Calculations on Ni₇Cu₂ (No. 189) with MACE-MPA-0 (machine-learned potential) yield an elastic stiffness constant C44 of 39.34 GPa, a Poisson's ratio (Hill) of 0.337, a polycrystalline P-wave velocity of 5.415 km/s, a v_t (polycrystal) of 2.687 km/s and a Debye temperature (elastic) of 402.1 K.
Calculations on Mg₇InSn₂ (100) (No. 139) (4.8 Å thick film) with r²SCAN yield a DOS within ~0.2 eV of E_F of 0.478 states/eV per atom.
With GGA-PBEsol, we obtain for the point defect Ga_{Ge} (site 1 of 3) in Sn₂Ge₃S₂Se₃ (No. 8) (1 in every 9 substituted) a lattice parameter a of 6.898 Å, a length of lattice vector b of 3.951 Å, a ⟨d⟩ from the doped site to its 6 NNs of 2.769 Å and a relative change in volume per atom of -1.348 %.
Calculations on a (110) film of WRh₈ (thickness ≈ 11 Å, indexed as {100} in the underlying cubic cell, Pt substituted for the outermost Rh) with HSE yield a work function Φ of 5.20 eV.
Calculations on the (010) surface of CrCo2 (Cmcm) (6.4 Å film) with GGA-PBEsol yield a DOS within ~0.2 eV of E_F of 1.319 states/eV per atom, a spin polarization ratio near the Fermi energy of -14.42 % and a largest on-site spin moment of 0.986 μB.
Calculations on a neutral Cd-on-Zr antisite in CdZrF6 (Fm-3m) (32-atom cell, from the pure elements) with r2SCAN+D3(BJ) yield a formation energy E_f of 14.15 eV.
With HSE, we obtain for Zr₂AuB₂ (No. 65) a DOS within ~0.2 eV of E_F of 0.397 states/eV per atom.
With r²SCAN, we obtain for the point defect Cr_{Co} in Heusler Co₂MnGa (No. 225) (1 in every 16 substituted) (remark: doubtful) a DOS within ~0.4 eV of E_F of 0.712 states/eV per atom, a spin polarization ratio near the Fermi energy of 9.43 %, a total spin magnetic moment of the cell of 31.88 μB and a largest on-site spin moment of 3.157 μB.
With HSE, we obtain for Lu5Ir2 (C2/c) (remark: doubtful: it includes the strain energy of another functional's geometry) an enthalpy of formation of -0.78 eV per atom.
Calculations on a (010) film of TiV₆Mo₅ (~13 Å thick ({110} of the parent cubic lattice)) with r²SCAN yield a calculated energy band gap of 0.00 eV.
With SOGGA, we obtain for the point defect W_{Zn}⁰ in W₂Rh₃Zn (No. 123) (24-atom host supercell) a DOS within ~0.4 eV of E_F of 0.505 states/eV per atom.
With r2SCAN+D3(BJ)-ATM, we obtain for a sheet of CuV₂F₁₂ (No. 2) (1-layer slab) a net magnetic moment μ of 0.07 μB per atom.
Calculations on AuCu2SiS4 (I-42m) with MACE-MPA-0 (machine-learned potential) (remark: without LO-TO splitting) yield a highest Γ-point phonon frequency of 430 cm-1.
With PET-OMat-S (machine-learned potential), we obtain for HfNi₈ (No. 139) a lowest zone-centre optic mode frequency (negative when imaginary) of 124.7 cm-1.
Calculations on InSbSe₂ (112̄0) (No. 166) (10.4 Å thick film) with PET-OMAD-S (machine-learned potential) yield a specific surface energy of 0.41 J/m2.
Calculations on a sheet of CuAlTe2 (Pm) (3 layers) with HSE06+D3 (remark: doubtful) yield an energy of cleavage of 0.24 J/m2.
With r2SCAN+SOC, we obtain for Au5Sn (R32) an enthalpy of formation of -0.01 eV per atom. Measurements on it find a formation enthalpy of -34.8 kJ/mol (ζ′, hcp).
Calculations on Ba6SnGeO2 (Fm-3m) with GGA-PBEsol yield a bulk modulus of 41 GPa.
Calculations on Ti₃Si₅Ge (No. 5) with HISS yield a mean atomic volume of 14.0 Å3/atom.
Calculations on the point defect In_{Sn} in ZrRu₂Sn (No. 225) (1 in every 8 substituted) with rev-vdW-DF2 yield a DOS within ~0.4 eV of E_F of 0.321 states/eV per atom.
Calculations on WRh₃ (101̄0) (No. 194) (14.1 Å thick film) with HSE yield a DOS within ~0.2 eV of E_F of 0.579 states/eV per atom.
Calculations on the point defect La_{Y} in YGa₃ (No. 221) (1 in every 8 substituted) with r²SCAN yield a substitutional energy of 0.39 eV.
Calculations on Ti₈PbO₉ (No. 160) (intermediate defect pair) with GFN1-xTB (tight binding) yield a DOS within ~0.4 eV of E_F of 1.741 states/eV per atom.
Calculations on a neutral Sn-on-Mg antisite (next to 3 Mg, 1 Sn and 12 Zn) in Mg3Zn8Sn (P3m1) (36-atom cell, from the pure elements) with PET-MAD-S 1.6 (machine-learned potential) yield a formation energy E_f of 0.95 eV.